Computed values

Task: estimate the r2SCAN result for a (100)-oriented tetragonal W2Mo surface (I4/mmm, #139) (11.0-Å-thick slab).
Answer: calculated VBM–CBM gap 0.0 eV

Q: What does HSE12 give for a (10-10)-oriented trigonal YGa3Al2 surface (P-3m1, #164) (3.9-Å-thick slab)?
A: The calculated VBM–CBM gap is 0.0 eV.

Task: estimate the HSE06 result for monoclinic CoNi4Al5 (C2/m, #12).
Answer: calculated VBM–CBM gap 0.0 eV

Q: What does HSE06 give for monoclinic CdBe2SeS2 (Cc, #9)?
A: The calculated VBM–CBM gap is 3.6 eV.

Q: What does HSE06 give for monoclinic Cs2GeSeTe (P21/m, #11)?
A: The calculated VBM–CBM gap is 1.3 eV.

Task: estimate the HSE06 result for tetragonal CaTiIr2Ge (I-4m2, #119).
Answer: calculated VBM–CBM gap 0.0 eV

Task: estimate the r2SCAN result for orthorhombic LaS2 (Immm, #71).
Answer: calculated VBM–CBM gap 2.0 eV

Q: What does HSE06 give for a (010) slab of Ni2SnSb (around 10 Å in thickness, indices relative to the ordered structure's axes, outermost Sn exchanged for Au)?
A: The calculated VBM–CBM gap is 0.0 eV.

Q: What does HSE12s give for the (100) surface of Nb3Al2 (P4/mbm) (17.4 Å film)?
A: The calculated VBM–CBM gap is 0.0 eV.

Task: estimate the LDA result for Ta4Co3Ru5Al4 (P-43m).
Answer: calculated VBM–CBM gap 0.0 eV

Q: What does MGGAC give for a (10-10)-oriented rhombohedral In6Sn surface (R-3, #148) (8.1-Å-thick slab)?
A: The calculated VBM–CBM gap is 0.0 eV.

Q: What does PBEsol give for tetragonal Hf4RuRh (P4/mmm, #123)?
A: The calculated VBM–CBM gap is 0.0 eV.

Q: What does r2SCAN give for tetragonal Ta2WMo3N4 (P4mm, #99)?
A: The calculated VBM–CBM gap is 0.0 eV.

Task: estimate the HSEsol+SOC result for tetragonal TaNbPd (P4/nmm, #129).
Answer: calculated VBM–CBM gap 0.0 eV

Q: What does r2SCAN+D3(BJ) give for a 2D sheet of monoclinic VSnSSe3 (Pm, #6) (2-layer-thick film)?
A: The calculated VBM–CBM gap is 0.0 eV.

Q: What does HSEsol give for a (100)-oriented tetragonal Mg2CdZn2S5 surface (I-4m2, #119) (5.9-Å-thick slab)?
A: The calculated VBM–CBM gap is 3.3 eV.

Task: estimate the GW (G₀W₀@r2SCAN) result for a (010)-oriented orthorhombic ordered Si0.5Ge0.5 surface (Fmmm, #69) (H-passivated thin film, t = 14.3 Å).
Answer: calculated VBM–CBM gap 1.3 eV
As measured, Si0.5Ge0.5 (alloy, amorphous) has an optical gap of 1.45 eV (film, hydrogenated a-Si,Ge:H, about 50 at.% Ge, glow discharge, Tauc plot).

Q: What does HSE06 give for a (110)-oriented tetragonal HfNbTi3C5 surface (I4mm, #107) (8.8-Å-thick slab)?
A: The calculated VBM–CBM gap is 0.0 eV.

Q: What does rev-vdW-DF2 give for a (100)-oriented tetragonal Nb4SiBi2 surface (I4/mcm, #140) (10.5-Å-thick slab)?
A: The calculated VBM–CBM gap is 0.0 eV.

Task: estimate the HSE06 result for a (100)-oriented tetragonal TaCo4Ga3 surface (I4/mmm, #139) (8.2-Å-thick slab).
Answer: calculated VBM–CBM gap 0.0 eV

Q: What does r2SCAN give for trigonal NiPtBi2 (P-3m1, #164)?
A: The calculated VBM–CBM gap is 0.0 eV.

Task: estimate the r2SCAN result for a (100)-oriented monoclinic RuCoNi surface (C2/m, #12) (10.5-Å-thick slab).
Answer: calculated VBM–CBM gap 0.0 eV

Q: What does HSE12 give for the (100) surface of Cu8Si (I4/mmm) (3.8 Å film)?
A: The calculated VBM–CBM gap is 0.0 eV.

Q: What does B1WC give for orthorhombic ordered PbSe0.25S0.75 (Cmmm, #65)?
A: The calculated VBM–CBM gap is 0.9 eV.